- polar orthorhombic ZrO₂ (space group Pca2_1) with 3.12% of the cations replaced by La and 1.56% of the anions replaced by Cl, fully relaxed, one Zr₃₁LaO₆₃Cl special quasirandom structure (SQS), single-domain, x_1 along the long axis and x_3 along P, with P referenced to fluorite: DFT (LDA) (remark: not checked against measurements) stiffness coefficient C44 84 GPa, stiffness coefficient C55 88 GPa, stiffness coefficient C66 121 GPa
- polar orthorhombic (Pca21) HfO₂ with Ti on 9.38% of the cation sites, fully relaxed, one Hf₂₉Ti₃O₆₄ special quasirandom structure (SQS), single-domain, x_1 along the long axis and x_3 along P, with P referenced to fluorite: DFT-PBEsol (remark: not checked against measurements) stiffness coefficient C44 85 GPa, stiffness coefficient C55 80 GPa, stiffness coefficient C66 125 GPa
- polar orthorhombic (Pca21) Hf₀.₅Zr₀.₅O₂ with Ge on 3.12% of the cation sites, fully relaxed, one Zr₁₆Hf₁₅GeO₆₄ special quasirandom structure (SQS), single-domain, x_1 along the long axis and x_3 along P, with P referenced to fluorite: DFT-HSE06 (remark: not checked against measurements) stiffness coefficient C44 89 GPa, stiffness coefficient C55 75 GPa, stiffness coefficient C66 117 GPa
- polar orthorhombic (Pca21) HfO2 with Be on 3.12% of the cation sites and compensating vacancies on 1.56% of the O sites, (111) film at 0% biaxial strain, one quasi-random Hf31BeO63 cell, single domain, axis 1 the long one and 3 along the polarization as counted from fluorite: DFT-PBEsol (remark: not checked against measurements) stiffness coefficient C44 86 GPa, stiffness coefficient C55 83 GPa, stiffness coefficient C66 121 GPa
- Hf₀.₅Zr₀.₅O₂:Ca (Pca2₁, 6.25% cation-site substitution, 3.12% of O sites vacant for charge balance), (111)-oriented film, ε = 0% (biaxial), one Hf₁₅Zr₁₅Ca₂O₆₂ special quasirandom structure, monodomain, x1 along the long cell axis, x3 along P referenced to fluorite: DFT-r2SCAN (remark: not checked against measurements) stiffness coefficient C44 82 GPa, stiffness coefficient C55 72 GPa, stiffness coefficient C66 104 GPa
- polar orthorhombic (Pca21) Hf₀.₅Zr₀.₅O₂, (001)-oriented film, ε = -1% (biaxial), one Hf₁₆Zr₁₆O₆₄ special quasirandom structure, monodomain, x1 along the long cell axis, x3 along P referenced to fluorite: r2SCAN+rVV10 (remark: not checked against measurements) stiffness coefficient C44 96 GPa, stiffness coefficient C55 102 GPa, stiffness coefficient C66 145 GPa
- Hf₀.₅Zr₀.₅O₂:Ga (Pca2₁, 6.25% cation-site substitution, 1.56% of O sites vacant for charge balance), (001)-oriented film, ε = -3% (biaxial), one Hf₁₅Zr₁₅Ga₂O₆₃ special quasirandom structure, monodomain, x1 along the long cell axis, x3 along P referenced to fluorite: DFT-r2SCAN (remark: not checked against measurements) stiffness coefficient C44 80 GPa, stiffness coefficient C55 83 GPa, stiffness coefficient C66 132 GPa
- polar orthorhombic (Pca21) Hf0.5Zr0.5O2 with Zn on 3.12% of the cation sites and compensating vacancies on 1.56% of the O sites, (111) film at -2% biaxial strain, one quasi-random Zr16Hf15ZnO63 cell, single domain, axis 1 the long one and 3 along the polarization as counted from fluorite: DFT (LDA) (remark: not checked against measurements) stiffness coefficient C44 85 GPa, stiffness coefficient C55 93 GPa, stiffness coefficient C66 130 GPa